According to SevenNet-0 (machine-learned potential), Ru3Zn in Pmmm, #47 has a lowest ω_opt(Γ) (< 0 if imaginary) of 27.49 cm⁻¹.